DFT results

Within GGA-PBE, ZnSnO3 in R32 (remark: doubtful: it includes the strain energy of another functional's geometry) is found to have an E_form of -1.5 eV/atom.